With PBEsol, we obtain for the Au_Ge defect (6-fold site) in aluminum germanide (Al₆Ge₅) in R-3c (1 in 20) (remark: doubtful) a substitution energy of -0.26 eV.

With BEEF-vdW, we obtain for the Zn_Al defect in Cu₇Al intermetallic in Fm-3m (1 in 4) a substitution energy of 0.50 eV.

With MACE-MPA-0 (machine-learned potential), we obtain for the In_Nb defect in hexagonal B₂Nb (1 in 8) a substitution energy of 5.18 eV.

With HSE06, we obtain for the P_As defect in lanthanum platinum arsenide (LaPtAs) in P6₃/mmc (1 in 12) a substitution energy of -0.17 eV.

With r²SCAN+rVV10, we obtain for the As_Sb defect (11-fold site) in titanium ruthenium antimonide (Ti₂Ru₃Sb₂) in R3m (1 in 14) a substitution energy of 0.18 eV.

Calculations on the Au_Zn defect in Ag₂O₄SiZn in Pc (1 in 4) with HSE06 yield a substitution energy of 4.83 eV.

With r²SCAN, we obtain for the Pt_Cu defect in calcium copper silicide (CaCu₂Si) in P6₃/mmc (1 in 16) a substitution energy of -1.24 eV.

With r²SCAN, we obtain for the Cl_As defect (8-fold site) in tungsten arsenide (WAs₂) in C2/m (1 in 24) a substitution energy of 1.33 eV.

Calculations on the W_In defect in beta-W-type InNb₃ (1 in 8) with LDA (remark: doubtful: it includes the strain energy of another functional's geometry) yield a substitution energy of -0.53 eV.

With MS-PBEl, we obtain for the Te_Bi defect (next to 3 Al and 1 Ga) in GaAlBi₂ intermetallic in R3m (1 in 14) (remark: doubtful: it includes the strain energy of another functional's geometry) a substitution energy of -0.44 eV.

Calculations on the Sr_La defect in lanthanum niobium silicide (LaNbSi₃) in P6₃/mmc (1 in 6) with PET-MAD-S 1.6 (machine-learned potential) yield a substitution energy of 1.27 eV.

Calculations on the Zn_Au defect in CaPd₂Au₄ intermetallic in I4/mmm (1 in 16) with HSE06 yield a substitution energy of -0.49 eV.

Calculations on the Ga_Hg defect (site 1 of 3) in Cd₃Hg₃S₅Se in P1 (1 in 9) with r²SCAN+D3(BJ)+SOC (remark: doubtful: it includes the strain energy of another functional's geometry) yield a substitution energy of -0.72 eV.

With PET-MAD-S 1.6 (machine-learned potential), we obtain for the Nb_W defect in zirconium tungsten oxide (ZrW₄O₁₂) in I4/mmm (1 in 8) a substitution energy of -2.23 eV.

With r²SCAN, we obtain for the Y_La defect in orthorhombic perovskite GaLaO₃ (1 in 8) a substitution energy of 0.16 eV.

With MACE-MPA-0 (machine-learned potential), we obtain for the Ta_Ge defect in chalcopyrite As₂GeMg (1 in 8) a substitution energy of 0.39 eV.

With MACE-MPA-0 (machine-learned potential), we obtain for the La_Ti defect (14-fold site) in Ti₂Ni intermetallic in Fd-3m (1 in 16) a substitution energy of 1.30 eV.

With r²SCAN+D3(BJ), we obtain for the Hf_Ta defect (3-fold site) in hexagonal perovskite Ba₅O₁₅Ta₄ (1 in 4) a substitution energy of 1.72 eV.

With PBEsol, we obtain for Ga substituting for Sn in Ba5In2Sn in Fmmm (1 in 4) a substitution energy of 1.20 eV.

Calculations on the Bi_Te defect in beryllium telluride (BeTe) in P4₂/mnm (1 in 16) with SevenNet-l3i5 (machine-learned potential) yield a substitution energy of 1.87 eV.

With SevenNet-0 (machine-learned potential), we obtain for N substituting for O in CaBiO2I in Cmcm (1 in 12) a substitution energy of 4.42 eV.

With PBEsol, we obtain for Hg substituting for Zn (site 2 of 5) in CaYZn10 in Pmmm (1 in 20) a substitution energy of 0.08 eV.

With PBEsol, we obtain for the Re_Mo defect in titanium molybdenum aluminum carbide (TiMo₂AlC₂) in P6₃/mmc (1 in 16) a substitution energy of 0.46 eV.

Calculations on the Ni_Rh defect (next to 8 Rh and 4 V) in VRh₆Ga intermetallic in P4/mmm (1 in 24) with PBEsol yield a substitution energy of 0.09 eV.

Calculations on the Hg_Al defect in gold aluminum sulfide (AuAlS₂) in Ibam (1 in 8) with r²SCAN+D3(BJ) yield a substitution energy of 3.44 eV.

With r²SCAN+rVV10, we obtain for Cu substituting for Rh in ZrRh3B in Pm-3m (1 in 24) a substitution energy of 2.18 eV.

With AM05, we obtain for the Fe_Hg defect in Cu₂HgS₄Si in Pmn2₁ (1 in 4) (remark: doubtful: it includes the strain energy of another functional's geometry) a substitution energy of 0.58 eV.

Calculations on the Br_S defect (next to 3 Ti) in MoS₂Se₂Ti in P3m1 (1 in 8) with r²SCAN (remark: doubtful: it includes the strain energy of another functional's geometry) yield a substitution energy of -0.14 eV.

With optB88-vdW, we obtain for the Br_Se defect (next to 2 Hf and 1 Ti) in Hf₃S₅Se₃Ti in Cm (1 in 9) (remark: doubtful: it includes the strain energy of another functional's geometry) a substitution energy of -0.76 eV.

With PBEsol, we obtain for the Zr_Ti defect in LiNbO3-type O₃TiZn (1 in 8) a substitution energy of -0.66 eV.

With PET-OMAD-S (machine-learned potential), we obtain for V substituting for Ti (14-fold site) in Ti10Sn7 in P-31m (1 in 20) a substitution energy of 0.75 eV.

Calculations on the Bi_Te defect in O₃SrTe in P2₁/c (1 in 8) with HSE06 yield a substitution energy of 2.12 eV.